According to BEEF-vdW, a silicon-on-phosphorus substitution in AcZnPO (P4/nmm, no. 129) (1 out of 8) has a calculated largest E_g near the Fermi energy of 0.320 eV and a calculated occupied-unoccupied gap of 0.000 eV. At the GGA-PBEsol level, a gadolinium-on-hafnium substitution in HfSi₂ (C2/c, no. 15) (1 out of 10) shows an a of 3.675 Å, a b-axis lattice constant of 14.52 Å, a c-axis lattice parameter of 3.639 Å, a ⟨d⟩ from the doped site to its 10 NNs of 2.827 Å and a relative change in volume per atom of 1.943 %. According to r²SCAN, Ti₁₀B₃C₃Si₄ (P2/m, no. 10) has a crystallographic density D_x of 4.243 g/cm³, an average nearest-neighbor distance ⟨d_NN⟩ of 2.246 Å, an a of 5.408 Å, a b-axis lattice constant of 3.111 Å, a c-axis lattice parameter of 15.45 Å and an angle β between the conventional lattice vectors a and c of 96.72 degrees. According to GGA-PBEsol, Co₄Ni (Immm, no. 71) has a net spin moment of 1.41 μB per atom. According to GGA-PBEsol, a tin-on-germanium substitution in MnIrCoGe (F4̄3m, no. 216) (12.5% Sn substitution) has a density of states within about 0.4 eV of the Fermi energy of 0.399 states/eV per atom, a M_tot per cell of 40 μ_B and a maximum local spin moment of 3.342 μ_B. At the GGA-PBEsol level, a tellurium-on-sulfur substitution (site 4 of 4) in MgPb₄S₄Se (Cm, no. 8) (1 out of 12) shows a calculated largest E_g near the Fermi energy of 0.295 eV and a calculated occupied-unoccupied gap of 0.295 eV. At the r²SCAN level, orthorhombic SrSnO3 (Pnma) shows an enthalpy of formation of -2.48 eV atom⁻¹. According to LDA, the (110) surface plane of C54-TiSi₂ (d_slab = 8.2 Å) (remark: doubtful: it includes the strain energy of another functional's geometry) has a specific surface energy of 2.53 J m-2. According to BEEF-vdW, Mo₅Ir₄Rh (P4/mmm, no. 123) has a calculated E_gap of 0.00 eV. According to LDA, TiAu₈ (I4/mmm, no. 139) has a density of states within about 0.4 eV of the Fermi energy of 0.697 states/eV per atom. According to GGA-PBEsol, Ni2GaSi (P4/mmm) has a density of states within about 0.2 eV of the Fermi energy of 0.242 states/eV per atom, an avg. Fermi velocity v_F of 7.751 10⁵ m/s, a Voigt–Reuss–Hill shear modulus of 50.40 GPa, an E_Hill of 138.1 GPa, an elastic modulus C11 of 225.6 GPa and an elastic modulus C12 of 165.7 GPa. According to HSE, a neutral scandium-on-zirconium antisite defect in ScZrRuAg (P4mm, no. 99) (32-atom host supercell, chemical potentials taken from the elemental phases) (remark: doubtful: it includes the strain energy of another functional's geometry) has an E_form of -0.59 eV.